Simulation summary

compound & symmetry & theory & remark & ΔHf [eV/atom] \\
\hline
tetragonal Zr2ScKO6 & I-42m & PBE & - & -3.03 \\
trigonal copper gallium oxide & P3m1 & r²SCAN & doubtful: it includes the strain energy of another functional's geometry & -1.16 \\
tetragonal Al3AsSb2 & I-4m2 & LDA & - & -0.22 \\
hexagonal B2NAs & P-6m2 & PET-MAD-S 1.6 (machine-learned potential) & doubtful: it includes the strain energy of another functional's geometry & 0.63 \\
monoclinic Pt2Ti2S7Se & Cm & PBEsol & - & -0.88 \\
cubic PbBaSO6 & F-43m & PBEsol & - & -1.15 \\
orthorhombic PdPt2Si & Pmc21 & PBE & doubtful: the cell's symmetry or starting geometry may have kept it from a lower structure & -0.41 \\
InGaNSb & Cm & LDA & doubtful: it includes the strain energy of another functional's geometry & -0.06 \\